DFT results

With r²SCAN+rVV10, we obtain for monoclinic vanadium(IV) telluride (space group C2/m) a layer thickness between outermost nuclei of 3.60 Å, a layer spacing in the crystal of 6.40 Å and a shortest contact between layers of 3.68 Å. Calculations on rhombohedral silicon monoarsenide (space group R-3m) with r²SCAN+rVV10 yield a layer thickness between outermost nuclei of 4.46 Å, a layer strain when freed of 0.0 %, a layer spacing in the crystal of 7.79 Å and a shortest contact between layers of 3.94 Å. With r²SCAN+rVV10, we obtain for monoclinic Ba6GeO2 (space group C2/m) a layer thickness between outermost nuclei of 5.71 Å, a layer spacing in the crystal of 8.16 Å and a shortest contact between layers of 4.00 Å. With r²SCAN+rVV10, we obtain for orthorhombic niobium dioxychloride (space group Pnma) a layer thickness between outermost nuclei of 6.68 Å, a layer spacing in the crystal of 9.09 Å and a shortest contact between layers of 3.60 Å.